Simulation summary

With r2SCAN, we obtain for Sr2RhIr in Amm2 an average Bader charge of Sr of 1.30 e, an average Bader charge of Rh of -1.17 e and an average Bader charge of Ir of -1.44 e. Calculations on Li3CuTe2 in Ibam with r2SCAN yield an average Bader charge of Li of 0.88 e, an average Bader charge of Cu of 0.10 e and an average Bader charge of Te of -1.37 e. With r2SCAN, we obtain for Pd8Zn3P2 in Cmmm an average Bader charge of Pd of -0.17 e, an average Bader charge of Zn of 0.42 e and an average Bader charge of P of 0.03 e. Calculations on Mg6Zn2Ga in Immm with r2SCAN yield an average Bader charge of Mg of 1.35 e, an average Bader charge of Zn of -2.54 e and an average Bader charge of Ga of -2.99 e. With r2SCAN+rVV10, we obtain for Ge4Te3Se in R3m an average Bader charge of Ge of 0.47 e, an average Bader charge of Te of -0.40 e and an average Bader charge of Se of -0.67 e. Calculations on La4Cu2Sn5 in C2/m with r2SCAN yield an average Bader charge of La of 1.38 e, an average Bader charge of Cu of -0.44 e and an average Bader charge of Sn of -0.92 e. With r2SCAN, we obtain for Rb2Pb2(CO3)3 in I213 an average Bader charge of Rb of 0.89 e, an average Bader charge of Pb of 1.52 e, an average Bader charge of C of 2.31 e and an average Bader charge of O of -1.31 e. With r2SCAN+rVV10, we obtain for C10H10Ag3N3O12S2 in Pc an average Bader charge of Ag of 0.75 e, an average Bader charge of C of 0.34 e, an average Bader charge of O of -1.15 e, an average Bader charge of N of -0.61 e, an average Bader charge of H of 0.32 e and an average Bader charge of S of 3.40 e. With r2SCAN+rVV10, we obtain for MnIn2SbSe6 in C2/c an average Bader charge of Mn of 1.21 e, an average Bader charge of In of 1.13 e, an average Bader charge of Sb of 1.09 e and an average Bader charge of Se of -0.76 e. Calculations on As3Se4 in C2/m with r2SCAN+rVV10 yield an average Bader charge of As of 0.50 e and an average Bader charge of Se of -0.38 e. Calculations on CaMg6Cu6 in Immm with r2SCAN yield an average Bader charge of Ca of 1.28 e, an average Bader charge of Mg of 1.37 e and an average Bader charge of Cu of -1.58 e. With r2SCAN+rVV10, we obtain for NaBaScCl6 in P-31c an average Bader charge of Na of 0.88 e, an average Bader charge of Ba of 1.66 e, an average Bader charge of Sc of 2.04 e and an average Bader charge of Cl of -0.76 e. Calculations on PtZnGa in Cm with r2SCAN yield an average Bader charge of Pt of -1.19 e, an average Bader charge of Zn of 0.53 e and an average Bader charge of Ga of 0.66 e. With r2SCAN, we obtain for Ni10Sn5P3 in P-1 an average Bader charge of Ni of -0.11 e, an average Bader charge of Sn of 0.44 e and an average Bader charge of P of -0.38 e. Calculations on Sr3Ni3Zn in Cmcm with r2SCAN yield an average Bader charge of Sr of 1.18 e, an average Bader charge of Ni of -1.03 e and an average Bader charge of Zn of -0.45 e. Calculations on Sr3CrP3 in Cmce with r2SCAN+rVV10 yield an average Bader charge of Sr of 1.42 e, an average Bader charge of Cr of 0.90 e and an average Bader charge of P of -1.72 e. Calculations on YMnNi2 in R-3m with r2SCAN yield an average Bader charge of Y of 1.67 e, an average Bader charge of Mn of 0.28 e and an average Bader charge of Ni of -0.98 e. Calculations on Zr3NbRu2 in P4/mmm with r2SCAN yield an average Bader charge of Zr of 1.29 e, an average Bader charge of Nb of -0.67 e and an average Bader charge of Ru of -1.60 e. With r2SCAN, we obtain for Mg4NiPt3 in I4/mmm an average Bader charge of Mg of 1.61 e, an average Bader charge of Ni of -0.83 e and an average Bader charge of Pt of -1.88 e. With r2SCAN, we obtain for ScGa2Sn in P4/mmm an average Bader charge of Sc of 1.44 e, an average Bader charge of Ga of -0.46 e and an average Bader charge of Sn of -0.51 e. With r2SCAN, we obtain for Fe3Ir2 in C2/m an average Bader charge of Fe of 0.57 e and an average Bader charge of Ir of -0.86 e. Calculations on Cs3YAc2S6 in C2/m with r2SCAN+rVV10 yield an average Bader charge of Cs of 0.79 e, an average Bader charge of Y of 2.05 e, an average Bader charge of Ac of 2.06 e and an average Bader charge of S of -1.42 e. With r2SCAN, we obtain for RbHoO2 in R-3m an average Bader charge of Rb of 0.81 e, an average Bader charge of Ho of 2.12 e and an average Bader charge of O of -1.47 e. With r2SCAN, we obtain for MgAgSb in I-4c2 an average Bader charge of Mg of 1.59 e, an average Bader charge of Ag of -0.48 e and an average Bader charge of Sb of -1.11 e.